Calculated properties

Pt7Cu5 [P4mm]
functional: PET-OMat-S (machine-learned potential)
C44: 81.60 GPa
isotropic Poisson ratio (VRH): 0.363

LaAg₃Zn₂ [P6₃/mmc]
functional: PET-OMAD-S (machine-learned potential)
volume: 19 Å3/atom